Calculated properties

Ga on Si's site next to a vacancy of Ge in zinc-blende SiGe [F-43m] (an ordered alloy, net spin 1 μB at charge 0 and 2 μB at charge -1) was studied in r2SCAN + one-dimensional multiphonon theory with HSE06 coupling (remark: the same atoms are lower as another defect; the spin is unsure; from an extrapolated curve; other routes probably dominate; such values missed their lab check badly, and real capture can be far faster), where its electron-capture cross section of the 0 charge state at 300 K, direct multiphonon process equals 1.5e-19 cm². Within HISS + one-dimensional multiphonon theory with HSE06 coupling, a H interstitial paired with Hf-site Mg in ordered Hf0.5Zr0.5O2 [Pc] (total magnetic moment 1 μB for q = 0 and 0 μB for q = -1, metastable configuration at q = -1) (remark: one charge is never the lowest (negative U); the host also self-traps holes; near or past the s-wave limit, so it only shows fast capture; such values missed their lab check badly, and real capture can be far faster) is found to have a hole capture cross-section σp at 300 K via direct multiphonon emission, defect charge q = -1 before capture of 4.9e-13 cm². Within r2SCAN + one-dimensional multiphonon theory with HSE06 coupling, a Ga monovacancy paired with Ga-site Zn in zincblende gallium monoarsenide [F-43m] (N↑ − N↓ equivalent to 2 μB at q = 0 and 1 μB at q = -1) (remark: the same atoms are lower as another defect; it has rearranged away from the named sites; the spin is unsure; one vibration describes it poorly; such values missed their lab check badly, and real capture can be far faster) is found to have an electron-capture cross section of the 0 charge state at 300 K, direct multiphonon process of 1.2e-16 cm². Within r2SCAN + one-dimensional multiphonon theory with HSE06 coupling, Ni on Ti's site in rutile TiO2 [P42/mnm] (net spin 1 μB at charge -1 and 2 μB at charge -2) (remark: the carrier changes its orbital on the way; depends on the cell's size; the host also self-traps holes; from an extrapolated curve; other routes probably dominate; such values missed their lab check badly, and real capture can be far faster) is found to have a hole capture cross-section σp at 300 K via direct multiphonon emission, defect charge q = -2 before capture of 6e-19 cm². Within r2SCAN + one-dimensional multiphonon theory with HSE06 coupling, a Sc monovacancy in cubic scandium sesquioxide [Ia-3] (6-fold O-coordinated Sc site, mean distance 2.12 Å, total magnetic moment 1 μB for q = 0 and 0 μB for q = -1) (remark: one charge is never the lowest (negative U); from an extrapolated curve; near or past the s-wave limit, so it only shows fast capture; such values missed their lab check badly, and real capture can be far faster) is found to have a hole capture cross-section σp at 300 K via direct multiphonon emission, defect charge q = -1 before capture of 8.7e-14 cm². Within HSE06 + one-dimensional multiphonon theory, As on Al's site in α-Al2O3 [R-3c] (net spin 1 μB at charge +1 and 0 μB at charge 0) (remark: one charge is never the lowest (negative U); other routes probably dominate; such values missed their lab check badly, and real capture can be far faster) is found to have an electron-capture cross section of the +1 charge state at 300 K, direct multiphonon process of 3.1e-22 cm², an electron-capture cross section of the +1 charge state at 150 K, direct multiphonon process of 1.7e-22 cm², an electron-capture cross section of the +1 charge state at 450 K, direct multiphonon process of 1.8e-21 cm², an electron capture coefficient Cn at 300 K by direct multiphonon capture, initial charge state +1 of 5.9e-15 cm³/s and a local Arrhenius activation energy of the electron-capture cross-section σn at about 300 K, trap charge +1 before capture of 0.07 eV. A Ga monovacancy paired with Ga-site Si in monoclinic indium gallium zinc oxide [P2/m] (ordered-cation model, N↑ − N↓ equivalent to 1 μB at q = +1 and 0 μB at q = 0) was studied in r2SCAN + one-dimensional multiphonon theory with HSE06 coupling (remark: one charge is never the lowest (negative U); the spin is unsure; such values missed their lab check badly, and real capture can be far faster), where its hole capture cross-section σp at 300 K via direct multiphonon emission, defect charge q = 0 before capture equals 6e-15 cm². Within HISS + one-dimensional multiphonon theory with HSE06 coupling, Se-site Cl in 2H-tungsten(IV) selenide [P63/mmc] (N↑ − N↓ equivalent to 0 μB at q = +1 and 1 μB at q = 0) (remark: the carrier changes its orbital on the way; from an extrapolated curve; near or past the s-wave limit, so it only shows fast capture; such values missed their lab check badly, and real capture can be far faster) is found to have an electron-capture cross section of the +1 charge state at 300 K, direct multiphonon process of 1.6e-13 cm². A H interstitial paired with Zn-site Sn in wurtzite zinc monoxide (N↑ − N↓ equivalent to 1 μB at q = +2 and 0 μB at q = +1) was studied in HSE06 + one-dimensional multiphonon theory (remark: one charge is never the lowest (negative U); the pair isn't bound at some charges; such values missed their lab check badly, and real capture can be far faster), where its electron-capture cross section of the +2 charge state at 300 K, direct multiphonon process equals 2.1e-14 cm², its electron-capture cross section of the +2 charge state at 150 K, direct multiphonon process equals 1.1e-14 cm², its electron-capture cross section of the +2 charge state at 450 K, direct multiphonon process equals 4.3e-14 cm², its electron capture coefficient Cn at 300 K by direct multiphonon capture, initial charge state +2 equals 5e-07 cm³/s, its local Arrhenius activation energy of the electron-capture cross-section σn at about 300 K, trap charge +2 before capture equals 0.04 eV and its hole capture cross-section σp at 300 K via direct multiphonon emission, defect charge q = +1 before capture equals 4.9e-18 cm². In-site Tc in bixbyite diindium trioxide [Ia-3] (In site with 6 O ligands, mean bond length 2.19 Å, net spin moment 2 μB when the charge is +2 and 3 μB when it is +1, metastable geometry at charge +1) was studied in DD-r2SCAN + one-dimensional multiphonon theory with HSE06 coupling (remark: from an extrapolated curve; other routes probably dominate; such values missed their lab check badly, and real capture can be far faster), where its electron-capture cross section of the +2 charge state at 300 K, direct multiphonon process equals 4.4e-18 cm². Within DD-r2SCAN + one-dimensional multiphonon theory with HSE06 coupling, Zn-site Ag in cubic zinc monosulfide (N↑ − N↓ equivalent to 2 μB at q = +1 and 1 μB at q = 0) (remark: from an extrapolated curve; such values missed their lab check badly, and real capture can be far faster) is found to have a hole capture cross-section σp at 300 K via direct multiphonon emission, defect charge q = 0 before capture of 3.2e-14 cm². Within HISS + one-dimensional multiphonon theory with HSE06 coupling, vanadium (V, which isn't a vacancy) on Si's site in Si2N2O [Cmc21] (net spin 1 μB at charge 0 and 2 μB at charge -1) (remark: other routes probably dominate; such values missed their lab check badly, and real capture can be far faster) is found to have a hole capture cross-section σp at 300 K via direct multiphonon emission, defect charge q = -1 before capture of 1.7e-22 cm². Within DD-r2SCAN + one-dimensional multiphonon theory with HSE06 coupling, a H interstitial paired with Al-site Sc in wurtzite aluminium nitride [P63mc] (N↑ − N↓ equivalent to 1 μB at q = 0 and 0 μB at q = -1) (remark: one charge is never the lowest (negative U); other routes probably dominate; such values missed their lab check badly, and real capture can be far faster) is found to have a hole capture cross-section σp at 300 K via direct multiphonon emission, defect charge q = -1 before capture of 1.5e-19 cm². Within r2SCAN + one-dimensional multiphonon theory with HSE06 coupling, interstitial Ga paired with N-site P in wurtzite gallium mononitride (total magnetic moment 0 μB for q = +3 and 1 μB for q = +2, metastable configuration at q = +3) (remark: one charge is never the lowest (negative U); the repulsion is overstated; depends on where the coupling is taken; such values missed their lab check badly, and real capture can be far faster) is found to have a hole capture cross-section σp at 300 K via direct multiphonon emission, defect charge q = +2 before capture of 6.9e-20 cm². Within DD-r2SCAN + one-dimensional multiphonon theory with HSE06 coupling, Zn-site Sc in zincblende zinc telluride (N↑ − N↓ equivalent to 0 μB at q = +1 and 1 μB at q = 0) (remark: other routes probably dominate; depends on where the coupling is taken; such values missed their lab check badly, and real capture can be far faster) is found to have an electron-capture cross section of the +1 charge state at 300 K, direct multiphonon process of 4.4e-22 cm². Within r2SCAN + one-dimensional multiphonon theory with HSE06 coupling, La-site Hf in A-type lanthanum sesquioxide (total magnetic moment 1 μB for q = 0 and 0 μB for q = -1, metastable configuration at q = 0) (remark: one charge is never the lowest (negative U); such values missed their lab check badly, and real capture can be far faster) is found to have an electron-capture cross section of the 0 charge state at 300 K, direct multiphonon process of 1.8e-15 cm².